First-principles data

formula & symmetry & method & remark & energy of formation [eV per atom] \\
\hline
BiCl$_6$Rb$_3$ & Fm$\bar{3}$m & rSCAN & doubtful: it includes the strain energy of another functional's geometry & -1.75 \\